DFT results

AlPd₃Zr₂Cl₂ (I4̄m2), at 1.5 GPa by r2SCAN+D3(BJ)-ATM -> D(E) averaged from about 0.2 eV below to about 0.2 eV above EF 0.466 states/eV per atom
MgGeO₃ (R3m) by rev-vdW-DF2 (remark: doubtful) -> D(E) averaged from about 0.2 eV below to about 0.2 eV above EF 0.098 states/eV per atom
InCu₂Ag₃ (P6̄m2), +1.5% biaxial strain in the (0001) plane by DFT-PBE (remark: doubtful) -> D(E) averaged from about 0.2 eV below to about 0.2 eV above EF 0.268 states/eV per atom, total energy per atom referenced to zero strain 3.376 meV atom⁻¹
WAg3 (I4/mmm) by DFT-PBEsol -> D(E) averaged from about 0.2 eV below to about 0.2 eV above EF 0.982 states/eV per atom, ⟨vF⟩ 2.183 10⁵ m/s
Sn (P6₃/mmc) by DFT-PBEsol -> D(E) averaged from about 0.2 eV below to about 0.2 eV above EF 0.042 states/eV per atom
In₃NPSb (P3m1) by WC -> D(E) averaged from about 0.2 eV below to about 0.2 eV above EF 0.196 states/eV per atom
TlFeCo₂ (Fm3̄m) by DFT-PBE (remark: doubtful) -> D(E) averaged from about 0.2 eV below to about 0.2 eV above EF 0.390 states/eV per atom, spin polarisation of the electronic states near the Fermi level 3.01 %
NiFeSi₂ (Pmn2₁) by DFT (LDA) (remark: doubtful) -> D(E) averaged from about 0.2 eV below to about 0.2 eV above EF 0.168 states/eV per atom
NiCo₃GeSi₃ (Pm) by PW91 -> D(E) averaged from about 0.2 eV below to about 0.2 eV above EF 0.463 states/eV per atom
GaP (P6̄m2) by DFT (LDA) -> D(E) averaged from about 0.2 eV below to about 0.2 eV above EF 0.425 states/eV per atom, ⟨vF⟩ 10.19 10⁵ m/s
Nb₂CO₂, two-dimensional structure, +2% biaxial strain in its plane by DFT-PBEsol -> D(E) averaged from about 0.2 eV below to about 0.2 eV above EF 0.197 states/eV per atom, total energy per atom referenced to zero strain 15.12 meV atom⁻¹, mean normal membrane stress (tension positive) 7.283 N/m
BiI₂ (I4/mmm) by PBE+D3 -> D(E) averaged from about 0.2 eV below to about 0.2 eV above EF 0.616 states/eV per atom, ⟨vF⟩ 4.987 10⁵ m/s